Formula; Space group; Case; Theory; Remark; Result
reaction CH3N(C)CH2CHCH2* + O* → CH3N(C)CH2CCH2* + OH* on the Ni(111) surface; -; -; rev-vdW-DF2; not checked against measurements; ΔE of reaction with adsorbates at infinite separation 0.32 eV
SiMe4 adsorbed on bare Cu(111); -; 1.14 intact molecules per nm²; r2SCAN+rVV10; -; "net QTAIM charge of the adsorbate -0.04 e; ΔΦ_ads -0.44 eV"
clean bixbyite Sc2O3(111); -; reaction Sc* + CF3COOH(g) → Sc(CF3COO)* + H* (on O) at a top Sc atom (originally bonded to 5 O), 1.67 nm^2 surface supercell; ωB97M-V//r2SCAN+rVV10; "not checked against measurements; a state may be metastable"; reaction energy of the ligand's uptake -2.74 eV
clean Ru(0001) surface versus an a-TiO2 surface with 4.1 OH groups per nm²; -; "initial uptake of bis(ethylcyclopentadienyl)ruthenium after the inhibitor butanal (100 Pa; a layer with a one-molecule gap in each cell wherever it stays), p_precursor = 10 Pa"; transition-state theory on optB88-vdW//r2SCAN+rVV10 (no better than guessing on published processes); "r2SCAN+rVV10 missed its lab check on sticking probabilities; first steps on ideal surfaces, not a film's selectivity; one patch of a glass that a learned potential made; this approach missed its lab check on selectivity; uptake on Ru(0001) may be too high; uptake on TiO2 is rough"; "log10[uptake rate on Ru(0001) / uptake rate on TiO2] at 250 °C 9.4; log10[uptake rate on Ru(0001) / uptake rate on TiO2] at 350 °C 7.7"
CH3CHI(ads) on Ru(0001); -; -; RPBE//rev-vdW-DF2; the same calculation in rev-vdW-DF2 missed its lab check; ΔE_form with CH4, HI and H2 gases as the energy reference 3.33 eV
alpha-aluminum oxide; #167; defect pair of H in an interstitial position and N substituting for O, charge -1, spin 1/2, about C1 symmetry, nucleus: N with 4 Al at 1.82 to 1.89 Å, part of the defect, 3.55 Å from the atom with the most spin; r2SCAN on HSE06 geometries; "this charge is never the stable one; in a test radical the isotropic part was over 25% off the all-electron value"; "isotropic ¹⁴N hfcc -0.17 MHz; nitrogen-14 anisotropic hyperfine parameter (A∥ − a)/2 0.08 MHz"
C segregant at the N-terminated Rh(111)/WC-type TaN(0001) coincidence interface; -; areal solute density 1/1.00 nm⁻², commensurate 16:13 surface cells, θ = 13.9°, ε(TaN) = 1.5%, 1.5%; r²SCAN; "this method missed its lab check; an idealized interface, with no sites tried inside the TaN; the host has moments that may be an artifact; the fracture surfaces are metastable"; "free-surface minus interface segregation energy per solute atom (Rice-Wang, negative = embrittling), with the solute on the Rh fracture surface -0.51 eV; solute-induced change in work of separation, with the solute on the Rh side after fracture -0.08 J m-2"
amorphous In-Ga mixed oxide with a molar In-to-Ga ratio of 1:1; -; "Ga atom (neighbours O at 1.87, 1.88 and 1.91 Å; nearest metal Ga at 3.19 Å; 1.82 Å from the defect) with the most spin in its sphere at an O vacancy (charge +1; the missing O was bonded to 3 In and 1 Ga; nearest metals Ga at 1.8 Å, In at 2.3 Å, In at 2.6 Å, In at 2.7 Å and Ga at 3.6 Å)"; r²SCAN; "a learned potential made the glass; this form is never the stable one in HSE06"; "s-channel spin population in the atom's projector augmented-wave sphere 0.121 electrons; p-projected spin density integrated over the atomic PAW sphere 0.098 electrons; d-orbital spin population in the atom's PAW sphere 0.007 electrons"
gas-phase reaction TaCl4(NMe2) → TaCl4 + NMe2; -; -; PBE0-D3(BJ); not checked against measurements; "bond dissociation enthalpy, ΔH_298 296.9 kJ mol⁻¹; entropy of reaction, ΔS_rxn (T = 298 K, P = 1 bar) 184 J/(mol K)"
H_i defect in amorphous In-Ga-Zn oxide, cation ratio In:Ga:Zn = 3:2:1; -; -; r²SCAN; "a learned potential made the glass; probably too shallow; leaves out levels buried in the valence band"; standard deviation across sites of the occupied Kohn–Sham hydrogen level, in the -1 charge state 0.18 eV
gas-phase protolysis CuCl + (CH3)3CNH2 → Cu((CH3)3CNH) + HCl; -; -; collision-limit rate theory on PBE0-D3(BJ)//ωB97X-D3(BJ); "the same calculation in ωB97M-V missed its lab check on rates; no saddle was found, and the real rate may be far lower; the pair may be trapped as a complex"; "common logarithm of an upper bound on the second-order rate coefficient in cm³ molecule⁻¹ s⁻¹ at 100 °C in the infinite-pressure limit -28.6; common logarithm of an upper bound on the second-order rate coefficient in cm³ molecule⁻¹ s⁻¹ at 200 °C in the infinite-pressure limit -24.5; common logarithm of an upper bound on the second-order rate coefficient in cm³ molecule⁻¹ s⁻¹ at 300 °C in the infinite-pressure limit -21.9; common logarithm of an upper bound on the second-order rate coefficient in cm³ molecule⁻¹ s⁻¹ at 400 °C in the infinite-pressure limit -20.0"
(2×1) Si(100) with one hydrogen atom chemisorbed on each atom of the surface dimers; -; "etch step (*Si)2(*SiH)SiH + H(g) → (*Si)(*SiH)SiH2 + *Si (H• breaking the Si-Si back bond; doped with As; As in place of a subsurface Si, two bonds from the site), supercell cross-section 1.18 nm²"; r2SCAN+rVV10; "not checked against measurements; a state is metallic, and so sensitive to the k-mesh; for very heavy doping, and the dopant's effect is uncertain by about 0.1 eV"; energy change on forming the product from the separated reactants -1.77 eV